A nitrogen atom occupying a phosphorus lattice site in skutterudite IrP$_3$ (Im$\bar{3}$) was studied in r2SCAN with HSE06 band edges, where its unpaired-spin count for q = 0 equals 0.00, its unpaired-spin count for q = -1 equals 1 and its unpaired-spin count for q = -2 equals 0.00.
N on O's site in SrSnO3 (Imma) (site 8g at 0.25 0.04 0.25) was studied in r2SCAN with HSE06 band edges (remark: The perfect crystal gains by a distortion that a defect or a carrier set off in another calculation, so it is probably unstable at 0 K, and these numbers are for the undistorted form), where its unpaired-spin count for q = +1 equals 2, its unpaired-spin count for q = 0 equals 1 and its unpaired-spin count for q = -1 equals 0.00.
Within r2SCAN with HSE06 band edges, a niobium atom occupying a zirconium lattice site in Zr$_5$Ti$_7$O$_{24}$ (Pc) (site 2a at 0 0.08 0) is found to have an unpaired-spin count for q = +1 of 0.00 and an unpaired-spin count for q = 0 of 1.
O on Sb's site in GaAlSb2 (I-42d) was studied in r2SCAN+rVV10 with HSE06 band edges (remark: further charges may be stable), where its unpaired-spin count for q = +1 equals 0.00, its unpaired-spin count for q = -1 equals 0.00, its unpaired-spin count for q = -2 equals 1 and its unpaired-spin count for q = -3 equals 0.00.
A tantalum self-interstitial in Zn$_2$TaN$_3$ (Cmc2$_1$) was studied in r2SCAN with HSE06 band edges (remark: further charges may be stable), where its unpaired-spin count for q = +5 equals 0.00, its unpaired-spin count for q = +4 equals 1, its unpaired-spin count for q = +3 equals 0.00, its unpaired-spin count for q = +2 equals 1 and its unpaired-spin count for q = +1 equals 0.00.
A vanadium vacancy in CaZrV$_2$O$_8$ (I$\bar{4}$m2) (site 2b at 0 0 0.5) was studied in r2SCAN with HSE06 band edges, where its unpaired-spin count for q = +3 equals 2, its unpaired-spin count for q = +2 equals 1, its unpaired-spin count for q = -1 equals 0.00, its unpaired-spin count for q = -2 equals 1, its unpaired-spin count for q = -3 equals 0.00 and its unpaired-spin count for q = -5 equals 0.00.
A barium vacancy in Ba$_2$P$_2$TeO$_9$ (P$\bar{1}$) (site 2i at 0.37 0.81 0.42) was studied in r2SCAN with HSE06 band edges, where its unpaired-spin count for q = -1 equals 1 and its unpaired-spin count for q = -2 equals 0.00.
A chromium atom occupying a lithium lattice site in Li$_5$La$_5$Si$_4$N$_{12}$ (P$\bar{4}$b2) (site 2c at 0 0.5 0) was studied in r2SCAN with HSE06 band edges, where its unpaired-spin count for q = +5 equals 0.00, its unpaired-spin count for q = +4 equals 1, its unpaired-spin count for q = +3 equals 2, its unpaired-spin count for q = +2 equals 3, its unpaired-spin count for q = +1 equals 4 and its unpaired-spin count for q = 0 equals 5.
Within r2SCAN with HSE06 band edges, an antimony atom occupying a tin lattice site in Cu$_2$ZnSnSeS$_3$ (P1) is found to have an unpaired-spin count for q = +1 of 0.00, an unpaired-spin count for q = 0 of 1 and an unpaired-spin count for q = -1 of 0.00.
Within r2SCAN with HSE06 band edges, an aluminum atom occupying a tin lattice site in SnS$_2$ (Fd$\bar{3}$m) is found to have an unpaired-spin count for q = +1 of 0.00, an unpaired-spin count for q = 0 of 1 and an unpaired-spin count for q = -1 of 0.00.
Within r2SCAN+rVV10 with HSE06 band edges, a phosphorus atom occupying a selenium lattice site in Ga$_7$Se$_{10}$ (R32) (site 18f at 0.03 0.47 0.39) is found to have an unpaired-spin count for q = +1 of 0.00, an unpaired-spin count for q = 0 of 1 and an unpaired-spin count for q = -1 of 0.00.
Within r2SCAN with HSE06 band edges, a copper interstitial in P$_4$ON$_6$ (Pnnm) (remark: further charges may be stable) is found to have an unpaired-spin count for q = +2 of 1, an unpaired-spin count for q = +1 of 0.00 and an unpaired-spin count for q = -1 of 0.00.
A chlorine atom occupying an oxygen lattice site in ilmenite-type LiNbO$_3$ (R$\bar{3}$) was studied in r2SCAN with HSE06 band edges, where its unpaired-spin count for q = +1 equals 0.00, its unpaired-spin count for q = 0 equals 1 and its unpaired-spin count for q = -1 equals 0.00.
A nickel atom occupying a zinc lattice site in ordered ZnTe$_{0.5}$Se$_{0.5}$ (I$\bar{4}$2d) was studied in r2SCAN+rVV10 with HSE06 band edges, where its unpaired-spin count for q = +1 equals 3, its unpaired-spin count for q = 0 equals 2 and its unpaired-spin count for q = -1 equals 1.
An indium atom occupying a cadmium lattice site in CdBeS$_2$ (I$\bar{4}$2d) was studied in r2SCAN with HSE06 band edges, where its unpaired-spin count for q = +1 equals 0.00, its unpaired-spin count for q = 0 equals 1 and its unpaired-spin count for q = -1 equals 0.00.
A phosphorus atom occupying a carbon lattice site in LiB$_{13}$C$_2$ (Imma) was studied in r2SCAN with HSE06 band edges, where its unpaired-spin count for q = +1 equals 0.00, its unpaired-spin count for q = 0 equals 1 and its unpaired-spin count for q = -1 equals 0.00.
Within r2SCAN with HSE06 band edges, a chromium atom occupying a germanium lattice site in AgGeSiP$_3$ (Cm) (remark: further charges may be stable) is found to have an unpaired-spin count for q = -1 of 3.
A tungsten atom occupying a niobium lattice site in Sr$_2$NbN$_3$ (C2/c) was studied in r2SCAN with HSE06 band edges, where its unpaired-spin count for q = +1 equals 0.00, its unpaired-spin count for q = 0 equals 1 and its unpaired-spin count for q = -1 equals 0.00.
Within r2SCAN with HSE06 band edges, a copper vacancy in CuNbO$_3$ (C2/m) (site 4g at 0 0.15 0) (remark: further charges may be stable) is found to have an unpaired-spin count for q = 0 of 1 and an unpaired-spin count for q = -1 of 0.00.
Within r2SCAN+rVV10 with HSE06 band edges, a tellurium self-interstitial in GaAlTe$_3$ (Cc) is found to have an unpaired-spin count for q = +2 of 0.00, an unpaired-spin count for q = +1 of 1 and an unpaired-spin count for q = 0 of 0.00.
A magnesium atom occupying a lanthanum lattice site in Ca$_2$LaNbO$_6$ (R3) was studied in r2SCAN with HSE06 band edges (remark: further charges may be stable), where its unpaired-spin count for q = 0 equals 1 and its unpaired-spin count for q = -1 equals 0.00.
Co on Ca's site in Ca4AsPO (I4mm) (site 4b at 0 0.5 0.17) was studied in r2SCAN with HSE06 band edges (remark: further charges may be stable), where its unpaired-spin count for q = 0 equals 3 and its unpaired-spin count for q = -1 equals 2.
Within r2SCAN with HSE06 band edges, a hydrogen interstitial in Lu$_2$Ti$_4$O$_{11}$ (C2/c) (remark: further charges may be stable) is found to have an unpaired-spin count for q = +1 of 0.00 and an unpaired-spin count for q = 0 of 1.
Within r2SCAN with HSE06 band edges, a nitrogen-on-antimony antisite defect in wurtzite-derived Mg$_2$SbN$_3$ is found to have an unpaired-spin count for q = +1 of 1, an unpaired-spin count for q = 0 of 0.00 and an unpaired-spin count for q = -2 of 0.00.